Calculations on the Sc₃CdN (310) surface in Pm3̄m with r²SCAN yield an E_surf of 1.8 J/m^2.